Calculated properties

formula & space group & system & method & result \\
\hline
ordered In$_{0.5}$Al$_{0.5}$P$_{0.5}$As$_{0.5}$ & R3m, No. 160 & +2% biaxial strain in (0001), no Poisson relaxation & DFT-PBEsol & average nearest-neighbour interatomic distance 2.497 angstrom; smallest first-neighbour distance of indium 2.571 angstrom; maximum distance from In to its first-shell neighbors 2.597 angstrom \\
Ti$_3$Co$_3$Ge$_2$Si & P$\bar{6}$, No. 174 & shear strain of +4.5% between the [11$\bar{2}$0] and [1$\bar{1}$00] directions & DFT-PBEsol & average nearest-neighbour interatomic distance 2.391 angstrom; smallest first-neighbour distance of cobalt 2.265 angstrom; maximum distance from Co to its first-shell neighbors 2.748 angstrom \\
NbSe2 & - & sheet, +1% uniaxial strain in its plane, at right angles to a shortest lattice vector & DFT-PBE & average nearest-neighbour interatomic distance 2.615 angstrom; thickness between the outermost atoms 3.350 angstrom; smallest first-neighbour distance of selenium 2.615 angstrom; maximum distance from Se to its first-shell neighbors 2.623 angstrom; in-plane strain perpendicular to the loading direction -0.325 % \\
MoHfCN & R3m, No. 160 & with the lattice vectors of TiHfCN & DFT-PBEsol & average nearest-neighbour interatomic distance 2.175 angstrom; average distance from the Mo site to its 6 nearest neighbors 2.198 angstrom \\